First-principles data

r2SCAN+rVV10 predicts that a Si atom (in Cl2Si; bonded to 2 Cl, and to 2 O of the surface) of the adsorbed product of the step O-H* + O-SiCl3* → (O)2SiCl2* + HCl (earlier: SiCl4 binds at O-H and loses Cl as HCl) on non-crystalline InGaZnO$_{4}$ carrying 6.9 OH per nm² of surface (θ = 0.86 nm⁻²) (remark: one small patch, and a learned potential made the glass; the surface is metastable, as it has a lower form; the product may have lower forms) has a shortest bond length Si-Cl of 2.03 Å, a longest bond length Si-Cl of 2.10 Å, a bond length Si-O (to the surface) of 1.60 Å and a height above the adsorbate-free surface's top heavy atom of 0.3 Å.